Crystal	Space group	Method	Remark	net magnetization [μB/atom]
MnFe6Ge6	P6/mmm	r2SCAN meta-GGA	-	1.32
PbMg2F6	P4/mmm	r2SCAN meta-GGA	-	0.00
BiGaO4	Cmmm	HSE06 hybrid DFT	-	0.00
Sc2Ni6B	Fm-3m	r2SCAN meta-GGA	the magnetic order is undecided	0.09
defect chalcopyrite MgGa2Se4	-	r2SCAN+rVV10	-	0.00
Hf3Te2	I4/mmm	r2SCAN+D4	-	0.00
Cu2Mn3TiS8	R-3m	r2SCAN meta-GGA	-	0.79
CrB2	R-3m	r2SCAN meta-GGA	the magnetic order is undecided	0.00
Li4Ca3Si2N6	C2/m	r2SCAN meta-GGA	-	0.00
Fe5Co3	Im-3m	DFT (PBEsol)	-	2.28
HfZr3C4	Pm-3m	r2SCAN meta-GGA	-	0.00
ordered AgAlSe0.5S1.5	C2	r2SCAN+rVV10	-	0.00
half-Heusler ScPdBi	-	r2SCAN meta-GGA	-	0.00
Ga2TeSe2	I41md	r2SCAN+rVV10	-	0.00
ScCoNiSn	F-43m	r2SCAN meta-GGA	-	0.49
CuAu-I ordered In0.5Ga0.5As	-	r2SCAN+rVV10	-	0.00